SnGe2Pb2 (Imm2, No. 44) by MS0 => electronic DOS in a window of about ±0.2 eV centered on the Fermi energy 0.178 states/eV per atom
CrVTiN3 (P3m1) by SOGGA11 (remark: not the ground state) => electronic DOS in a window of about ±0.2 eV centered on the Fermi energy 0.611 states/eV per atom, electron spin polarization in an energy window around EF 5.19 %, maximum local spin moment 2.164 μB